Q: What does PBEsol give for tetragonal MoPt2Co (space group P4/mmm, tetragonal)?
A: The formation energy is -0.19 eV/atom.

Task: estimate the BLYP result for ZrTiAg2Si4 (space group P4mm).
Answer: density of states within about 0.2 eV of the Fermi level 0.485 states/eV per atom